Simulation summary

Compound & Functional & Remark & Result \\
\hline
P-1 HfZrO4(001) [baddeleyite (001)] on Pmc21 ScAlN2(010) [wurtzite (10-10)] & r2SCAN+rVV10 & - & work of separation W_sep 2.38 J/m^2; minimum atom–atom distance between film and substrate 2.07 Å; interface dipole barrier 1.81 eV \\
P41212 Ti5Si4(001) on P-62m Pd2Si(10-10) & r2SCAN+rVV10 & - & work of separation W_sep 3.54 J/m^2; minimum atom–atom distance between film and substrate 2.36 Å; contact potential difference -1.19 eV \\
hexagonal Hf₅Ge₃(101̄0)/W(110) (Im3̄m) interface & r2SCAN+rVV10 & - & work of separation W_sep 5.12 J/m^2; minimum atom–atom distance between film and substrate 2.51 Å; contact potential difference -0.53 eV \\
tetragonal MnPd(110)/monoclinic ZrS₃(001) interface & r2SCAN+rVV10 & this method failed a lab check: work of separation & work of separation W_sep 1.46 J/m^2 \\